Computed values

crystal & space group & system & functional & remark & result \\
\hline
homogeneous gas-phase protolytic reaction between MoH(O)2I and H2 producing MoH2(O)2 and HI & - & - & ωB97M-V//ωB97X-D3(BJ) & this method missed its lab check on transition metals' reaction enthalpies & enthalpy change from reactants to products at 298 K 127.9 kJ/mol; Gibbs free energy of reaction at 100 °C and 1 bar 121.6 kJ/mol; Gibbs free energy of reaction at 200 °C and 1 bar 120.3 kJ/mol; Gibbs free energy of reaction at 300 °C and 1 bar 119.1 kJ/mol; Gibbs free energy of reaction at 400 °C and 1 bar 118.1 kJ/mol \\
surface step SiH3N(CH3)2* → N(CH3)2* + SiH3* on Si-terminated tetragonal MoSi2(112) with a preadsorbed Br coverage of 6.5 nm⁻² & - & A = 1.24 nm² & optB88-vdW//rev-vdW-DF2 & the same calculation in rev-vdW-DF2 missed its lab check on clean surfaces' barriers; the layer has a lower arrangement that the search missed; the barrier may be too high, as the path starts above the reactants' lowest state; the surface itself rearranges & saddle-point energy with respect to the gaseous reactant 1.28 eV; transition-state energy relative to that on the clean surface, both referenced to the gas phase 2.11 eV \\
AlP (F-43m) with Si on 3.12% of the Al sites (7.6×10²⁰ cm⁻³) & - & periodic array of neutral dopants, at the undoped r2SCAN lattice, no spin-orbit coupling & LAK on r2SCAN geometries & the same calculation in HSE06 missed its lab check & E_F − E_V 2.658 eV; electron effective mass from the plasma frequency 0.480 m₀; bare free-carrier plasmon energy 1.48 eV \\
(101)-oriented alpha-cristobalite SiO2 with a silanol number of 4.9 OH/nm2 (all single silanols) & - & reaction O-Si(SiCl3)Cl2* + iPrOH → O-Si(SiCl3)Cl(OiPr)* + HCl (co-reactant's ligand exchange; following O-H* + Si2Cl6 → O-Si(SiCl3)Cl2* + HCl; the grafted Si is bonded to one O of the surface; SiCl3 = trichlorosilyl), simulation cell of area 1.63 nm² & HSE06-D3(BJ)//r2SCAN+rVV10 with a ωB97M-V cluster correction & r2SCAN+rVV10 missed its lab check on barriers; a higher saddle may lie on the way & activation energy from the adsorbed state 0.62 eV; TS energy relative to isolated reactants -0.27 eV; reverse activation energy relative to the adsorbed products 0.54 eV \\
cobalt metal & P63/mmc, #194 & free-standing 1.19 nm thick (0001) film, slab of 6 atomic layers, ordered F adlayer (9.6 atoms/nm²) on the top surface & GGA-PBEsol & - & geometry-optimised interlayer separation (layers 1 and 2 from the top) 1.949 Å; geometry-optimised interlayer separation (layers 2 and 3 from the top) 2.008 Å; geometry-optimised interlayer separation (layers 3 and 4 from the top) 1.957 Å \\
amorphous-phase HfO2 & - & reaction Hf-O + H2S → Hf-SH + H-O of one molecule with one Hf-O bond, at one 2.08 Å bond picked for a low transition state and for a low product, with the attacked Hf bonded to 6 O, and the leaving O to 3 Hf at angles of 106° and 147° to the bond, at the transition state & r2SCAN+rVV10 & a learned potential made the glass; other bonds change too; the highest of 2 saddles; the attacked bond doesn't fully break; a higher saddle may lie on the way & atoms-in-molecules (AIM) charge on the Hf undergoing attack 2.61 e; partial charge (Bader) on the leaving O -1.27 e; Bader charge on the S atom of the molecule -0.62 e; Bader charge on the transferred H atom 0.57 e \\
S-covered Nb(110) at a coverage of 19.6 S atoms/nm², starting from the clean surface & - & reaction S(g) → S(surface), cell area 0.92 nm² & RPBE//r2SCAN+rVV10 & r2SCAN+rVV10 missed its lab check; a rebuilt layer, which a real surface needn't reach & mean energy change of the reaction on going from zero to this coverage -4.88 eV \\
melt-quenched amorphous InGaZnO4 (quench rate 3 K/ps) & - & Ga atom (bonded to 4 O; 3.86 Å from the defect) at an O vacancy with one H 3.7 Å away (charge -1; as H on metal; the missing O was bonded to 1 In, 1 Ga and 2 Zn; the metals nearest to the vacant site are Ga at 1.2 Å, Ga at 1.7 Å, Ga at 2.8 Å, Zn at 3.0 Å and In at 3.3 Å) & r²SCAN & not checked against measurements; a learned potential made the glass; it may ionize in a larger cell; metals trap two of the electrons, and in HSE06 such forms are almost never as stable as charge +1; without the cell's charged background, about 0.2 eV higher per unit of positive charge; with the core hole its sign may differ & ΔE_B(Ga 1s, initial state) with respect to the pristine-film Ga average -0.19 eV; initial-state ΔBE(Ga 1s) vs. the same atom without the defect 0.11 eV \\